DFT results

Calculations on Ir(CH₂CHCH₂) adsorbed on an IrSi(011) slab (axes b < a < c), Si-terminated and precovered with 2.5 Cl per nm² (lateral cell area: 1.57 nm²) with rev-vdW-DF2 yield a shortest Ir–Si bond length between adsorbate and surface of 2.27 Å, a shortest adsorbate-surface Ir-Ir bond length of 2.75 Å, a longest iridium-carbon bond length in the adsorbate of 2.20 Å, a r(C–H) within the adsorbate of 1.09 Å and a d(C–C) in the adsorbate of 1.43 Å.